With r2SCAN meta-GGA, we obtain for the recoil ejection of MgF from the surface of fluorinated MgO(111), with 13.1 bridging F per nm² (kick along the outward normal to the group MgF as a whole with ligands that it shared with its neighbours, which has 3 Mg-O, 2 Mg-F and 2 F-Mg bonds to the surface and whose Mg lies 0.96 Å below the highest atom, 0.91 nm² cell at 0 K) a mean length of its Mg-O bonds to the surface (before the kick) of 2.10 Å, a mean length of its Mg-F bonds to the surface (before the kick) of 1.96 Å, a mean length of its F-Mg bonds to the surface (before the kick) of 1.96 Å, a Mg-F bond length within the group (before the kick) of 1.96 Å, a net Bader charge on the group before the kick of 0.82 e and a net Bader charge of the kicked magnesium atom prior to recoil of 1.68 e.